Computed values

Q: What does optB88-vdW give for SnGa₂Ir₄Sr₄Ge in I4mm, No. 107?
A: The density of states within about 0.4 eV of the Fermi level is 0.485 states/eV per atom.

Q: What does DFT-HSE06 give for Sr₂Ba₂Se₃Te in Pmmm, No. 47?
A: The longest distance from Ba to its first shell of neighbours is 3.386 Å.

Q: What does DFT-PBEsol give for Ti2MnRh2AuGa2 in P-4m2?
A: The bulk modulus is 199 GPa.

Task: estimate the SevenNet-0 (machine-learned potential) result for CuAg₂SiO₄ in I4̄, No. 82.
Answer: elastic constant C11 111.2 GPa, elastic constant C12 105.2 GPa, elastic constant C13 90.01 GPa, elastic constant C33 96.44 GPa and elastic constant C44 -1.91 GPa

Q: What does DFT-PBEsol give for Ag₃Cd in P6₃/mmc, No. 194 (+1.5% (0001) biaxial strain)?
A: The density of states within about 0.2 eV of the Fermi level is 0.259 states/eV per atom, the energy relative to the unstrained cell is 3.276 meV/atom and the mean in-plane stress, positive in tension is 2.065 GPa.

Task: estimate the DFT (LDA) result for AuCu3-type Sn₃Gd (remark: not the ground state; doubtful).
Answer: spin polarisation near the Fermi level -39.05 %

Task: estimate the MACE-MPA-0 (machine-learned potential) result for Ga3Al2P2Sb3 in I-4m2.
Answer: lowest optical phonon at the zone centre (negative if imaginary) 49.67 cm⁻¹

Task: estimate the PBEsol+D3 result for C₂ClNO in P1̄, No. 2 (external pressure of 1 GPa).
Answer: calculated smallest direct gap 3.261 eV